Within rev-vdW-DF2, an ultrathin sheet of SbSe2 (C2/m, no. 12) (1L nanosheet) is found to have an electron affinity of 4.2 eV.
The (10-10) surface plane of CdCN2 (R-3m, no. 166) (6.1 Å thin film) was studied in HISS, where its electron affinity equals 4.2 eV.
Within r2SCAN, the (001) surface plane of ullmannite-type IrSbS (15.1 Å thin film) is found to have an electron affinity of 4.5 eV.
The (110) surface of K2GeF6 (Fm-3m) (11.6 Å film) was studied in WC, where its electron affinity equals 2.0 eV.
Within HSEsol, the (11-20) surface plane of RbLaSe2 (R-3m, no. 166) (17.6 Å thin film) is found to have an electron affinity of 2.1 eV.
The (100) surface plane of CuZrF6 (C2/m, no. 12) (8.6 Å thin film) was studied in HSE06, where its electron affinity equals 6.4 eV.
Within LDA, the (100) surface plane of In2GaP2Sb (I-4m2, no. 119) (10.5 Å thin film) is found to have an electron affinity of 4.4 eV.
A sheet of InGa2Te2Se (Cm) (2 layers) was studied in r²SCAN+D3(BJ), where its electron affinity equals 3.7 eV.
The (110) surface plane of In3As2Sb (Cmc2_1, no. 36) (4.3 Å thin film) was studied in r2SCAN, where its electron affinity equals 3.4 eV.
Within rMS-RPBEl, a neutral Al-on-Ga antisite in a sheet of GaAlSe3 (60-atom cell) is found to have an electron affinity of 3.7 eV.
Within r²SCAN+D4, the (100) surface plane of NaAuO2 (Cmcm, no. 63) (5.4 Å thin film) is found to have an electron affinity of 3.9 eV.
An ultrathin sheet of HfSn2S6 was studied in PBEsol, where its electron affinity equals 5.9 eV.
Within PBEsol, the (110) surface plane of RhSnTe (P2_1/c, no. 14) (8.8 Å thin film) is found to have an electron affinity of 4.6 eV.
Within sX-LDA, a tellurium dopant on a bromine site in a sheet of NbS2Br2 (site fraction 1/12) (remark: doubtful) is found to have an electron affinity of 5.0 eV.
Within HSE06, the (110) surface plane of Ge2Si3 (C2/c, no. 15) (slab thickness 14.0 Å, H-passivated) is found to have an electron affinity of 3.4 eV.
A (110)-oriented film of CsH2N (≈10-Å-thick layer, indices in the ordered crystal's lattice basis) was studied in HSE12, where its electron affinity equals 0.7 eV.